Simulation summary

At the DFT-PBEsol level, CoGe4Si11 [#8] (near pair) shows a closest separation of the Co atom pair of 2.093 angstrom.